Simulation summary

La2YScO6 (space group R3) by PBE → energy of mixing from Y3ScO6 and La3ScO6 in the R3 structure -39.35 meV/atom